| Compound | Space group | Functional | Calculated E_g^dir [eV] |
|---|---|---|---|
| orthorhombic Ba1 N2 Ti1 | Cmce, no. 64 | HSE06 | 2.25 |